Calculated properties

formula	case	functional	remark	result
O vacancy near the interface of HfO2/SiO2 on the (110) surface of Si	0.5 Å into the amorphous SiO2 from interface 1, the upper (110) face of Si against SiO2, total charge 0, reaction: Si-Si + H2 → Si-H + H-Si	HISS	one path at one site in one model; not checked against measurements	initial-state energy on the reaction path, measured from the bare neutral site and isolated H2 0.78 eV; saddle-point energy relative to the neutral site and H2 at infinite separation 2.20 eV; formation energy of the final state from the neutral site and gas-phase H2 0.02 eV
regular Si-O bonding site near the all-amorphous interface of HfO2 on SiO2	1.3 Å into the amorphous SiO2 from interface 1, total charge 0, reaction: Si-O + H2 → Si-H + H-O	r²SCAN+rVV10	one path at one site in one model; not checked against measurements	initial-state energy on the reaction path, measured from the bare neutral site and isolated H2 -0.11 eV; saddle-point energy relative to the neutral site and H2 at infinite separation 3.81 eV
an O vacancy near the interface of nitrided SiO2 on Si(001)	1.1 Å into the Si from interface 1, total charge 0, reaction: Si-Si + H2 → Si-H + H-Si	hybrid DFT (HSE06)	one path at one site in one model; not checked against measurements	initial-state energy on the reaction path, measured from the bare neutral site and isolated H2 0.61 eV; saddle-point energy relative to the neutral site and H2 at infinite separation 2.49 eV; formation energy of the final state from the neutral site and gas-phase H2 0.77 eV
regular bond between two germanium atoms near the Ge(001)/GeO2 interface	1.1 Å into the Ge from interface 1, total charge 0, reaction: Ge-Ge + H2 → Ge-H + H-Ge	HISS	one path at one site in one model; the reactants have a lower arrangement; not checked against measurements	initial-state energy on the reaction path, measured from the bare neutral site and isolated H2 0.73 eV
O-vacancy defect near the interface of an amorphous La2O3 film on amorphous SiO2	0.5 Å into the amorphous La2O3 from interface 1, total charge 0, reaction: the O vacancy + H2 → 2 H on its cations	DFT (r2SCAN)	one path at one site in one model; not checked against measurements	initial-state energy on the reaction path, measured from the bare neutral site and isolated H2 0.42 eV; saddle-point energy relative to the neutral site and H2 at infinite separation 0.54 eV; formation energy of the final state from the neutral site and gas-phase H2 -0.50 eV
regular Hf-O bonding site near the all-amorphous interface of HfO2 on In3GaZn2O8	1.7 Å into the amorphous HfO2 from interface 1, total charge 0, reaction: among the atoms of Hf-O + H2, a step that breaks Zn-O and H-H and forms In-H, Zn-O and O-H	HISS	one path at one site in one model; not checked against measurements	initial-state energy on the reaction path, measured from the bare neutral site and isolated H2 0.26 eV; formation energy of the final state from the neutral site and gas-phase H2 0.02 eV
regular Zn-O bonding site near the all-amorphous interface of HfO2 on InGaZn4O7	1.9 Å into the amorphous InGaZn4O7 from interface 2, total charge 0, reaction: Zn-O + H2 → Zn-H + H-O	r²SCAN+rVV10	one path at one site in one model; may include a change elsewhere in the stack; not checked against measurements	initial-state energy on the reaction path, measured from the bare neutral site and isolated H2 -0.02 eV; saddle-point energy relative to the neutral site and H2 at infinite separation 0.74 eV; formation energy of the final state from the neutral site and gas-phase H2 0.57 eV
regular Al-O bond near the interface of Al2O3 on Ga-terminated GaAs(001)	1.2 Å into the amorphous Al2O3 from interface 1, the upper cation-terminated (001) face of GaAs against Al2O3, total charge 0, reaction: Al-O + H2 → Al-H + H-O	RPBE	one path at one site in one model; not checked against measurements	initial-state energy on the reaction path, measured from the bare neutral site and isolated H2 1.01 eV; saddle-point energy relative to the neutral site and H2 at infinite separation 1.94 eV; formation energy of the final state from the neutral site and gas-phase H2 1.46 eV
O-vacancy center near the dielectric/semiconductor interface of HfO2/SiO2/s-Si0.75Ge0.25(001) (strained to Si)	2.6 Å into the amorphous SiO2 from interface 1, the upper (001) face of Si0.75Ge0.25 against SiO2, total charge 0, reaction: among the atoms of Si-Si + H2, a step that breaks H-H and forms Hf-O, Si-H and Si-H	r²SCAN+rVV10	one path at one site in one model; the reactants have a lower arrangement; not checked against measurements	initial-state energy on the reaction path, measured from the bare neutral site and isolated H2 0.13 eV
regular Si-O bonding site near the all-amorphous interface of SiO2 on InGaZnO4	0.4 Å into the amorphous InGaZnO4 from interface 1, total charge 0, reaction: Si-O + H2 → Si-H + H-O	RPBE	one path at one site in one model; not checked against measurements	initial-state energy on the reaction path, measured from the bare neutral site and isolated H2 1.54 eV; saddle-point energy relative to the neutral site and H2 at infinite separation 3.12 eV; formation energy of the final state from the neutral site and gas-phase H2 1.50 eV
regular In–O linkage near the interface of an amorphous Al2O3 film on a bixbyite In2O3(001) surface	0.3 Å into the amorphous Al2O3 from interface 1, total charge 0, reaction: In-O + H2 → In-H + H-O	HISS	one path at one site in one model; the bonds that change differ from those named; not checked against measurements	initial-state energy on the reaction path, measured from the bare neutral site and isolated H2 1.17 eV; saddle-point energy relative to the neutral site and H2 at infinite separation 1.48 eV
regular Zn-O bonding site near the all-amorphous interface of Al2O3 on InGa3Zn2O8	1.6 Å into the amorphous InGa3Zn2O8 from interface 1, total charge 0, reaction: Zn-O + H2 → Zn-H + H-O	RPBE	one path at one site in one model; not checked against measurements	initial-state energy on the reaction path, measured from the bare neutral site and isolated H2 1.24 eV; saddle-point energy relative to the neutral site and H2 at infinite separation 1.65 eV; formation energy of the final state from the neutral site and gas-phase H2 1.52 eV
regular Al-O bond near the interface of Al2O3 on GaN(0001)	1.6 Å into the amorphous Al2O3 from interface 1, the Ga face, (0001), of GaN against Al2O3, total charge 0, reaction: among the atoms of Al-O + H2, a step that breaks Ga-O, O-Al and H-H and forms Ga-H and O-H	r²SCAN+rVV10	one path at one site in one model; not checked against measurements	initial-state energy on the reaction path, measured from the bare neutral site and isolated H2 0.74 eV; formation energy of the final state from the neutral site and gas-phase H2 1.25 eV
a regular Ga-O bond near the interface of amorphous Al2O3 on amorphous InGaZnO4	2.3 Å into the amorphous InGaZnO4 from interface 1, total charge 0, reaction: among the atoms of Ga-O + H2, a step that breaks Ga-O, In-O, In-O, In-O, Zn-O, Zn-O, Zn-O, O-Al and H-H and forms In-O, In-O, Zn-O, Zn-H, Zn-O, O-H and O-Al	hybrid DFT (HSE06)	one path at one site in one model; may include a change elsewhere in the stack; not checked against measurements	initial-state energy on the reaction path, measured from the bare neutral site and isolated H2 0.58 eV; formation energy of the final state from the neutral site and gas-phase H2 1.10 eV
an O vacancy near the interface of amorphous SiO2 on β-Ga2O3(-201)	1.0 Å into the β-Ga2O3 from interface 1, total charge 0, reaction: the O vacancy + H2 → 2 H on its cations	DFT (r2SCAN)	one path at one site in one model; not checked against measurements	initial-state energy on the reaction path, measured from the bare neutral site and isolated H2 0.06 eV; saddle-point energy relative to the neutral site and H2 at infinite separation 1.80 eV; formation energy of the final state from the neutral site and gas-phase H2 -0.13 eV
an O vacancy near the interface of amorphous HfO2 on amorphous InGaZnO4	2.6 Å into the amorphous InGaZnO4 from interface 2, total charge 0, reaction: the O vacancy + H2 → 2 H on its cations	hybrid DFT (HSE06)	one path at one site in one model; not checked against measurements	initial-state energy on the reaction path, measured from the bare neutral site and isolated H2 0.74 eV; saddle-point energy relative to the neutral site and H2 at infinite separation 1.32 eV; formation energy of the final state from the neutral site and gas-phase H2 0.19 eV
a regular Zn-O bond near the interface of amorphous Al2O3 on amorphous InGaZn4O7	0.2 Å into the amorphous Al2O3 from interface 1, total charge 0, reaction: Zn-O + H2 → Zn-H + H-O	r²SCAN+rVV10	one path at one site in one model; not checked against measurements	initial-state energy on the reaction path, measured from the bare neutral site and isolated H2 0.50 eV; saddle-point energy relative to the neutral site and H2 at infinite separation 2.13 eV; formation energy of the final state from the neutral site and gas-phase H2 1.76 eV
regular Hf-O bonding site near the all-amorphous interface of HfO2 on InGa3Zn2O8	1.6 Å into the amorphous HfO2 from interface 2, total charge 0, reaction: Hf-O + H2 → Hf-H + H-O	DFT (r2SCAN)	one path at one site in one model; not checked against measurements	initial-state energy on the reaction path, measured from the bare neutral site and isolated H2 0.65 eV; saddle-point energy relative to the neutral site and H2 at infinite separation 1.54 eV; formation energy of the final state from the neutral site and gas-phase H2 1.23 eV
O-vacancy defect near the interface of an amorphous HfO2 film on amorphous Al2O3	0.1 Å into the amorphous Al2O3 from interface 1, total charge 0, reaction: the O vacancy + H2 → 2 H on its cations	RPBE	one path at one site in one model; not checked against measurements	initial-state energy on the reaction path, measured from the bare neutral site and isolated H2 0.20 eV; formation energy of the final state from the neutral site and gas-phase H2 -0.67 eV
a regular Al-O bond near the interface of Al2O3 on cation-terminated In0.5Ga0.5As(001)	1.3 Å into the amorphous Al2O3 from interface 1, the upper cation-terminated (001) face of In0.5Ga0.5As against Al2O3, total charge 0, reaction: among the atoms of Al-O + H2, a step that breaks Ga-O, O-Al, O-Al and H-H and forms Ga-H, In-O and O-H	r²SCAN+rVV10	one path at one site in one model; the start differs between HSE06 and r2SCAN; not checked against measurements	initial-state energy on the reaction path, measured from the bare neutral site and isolated H2 0.36 eV
a regular Al-O bond near the interface of amorphous Al2O3 on amorphous In3GaZn2O8	2.8 Å into the amorphous Al2O3 from interface 2, total charge 0, reaction: Al-O + H2 → Al-H + H-O	HISS	one path at one site in one model; not checked against measurements	initial-state energy on the reaction path, measured from the bare neutral site and isolated H2 1.41 eV; saddle-point energy relative to the neutral site and H2 at infinite separation 1.99 eV